Calculated properties

| Formula | Space group | Case | Theory | E_form [eV] |
|---|---|---|---|---|
| BiPd₁₂Y₃ | P4/mmm | neutral Pd vacancy (V_Pd) (site 5 of 5), 32-atom cell, from the pure elements | PBEsol | 1.30 |